* NaBaF3 (Pm-3m): DFT-PBEsol effective mass of electrons 0.65 m0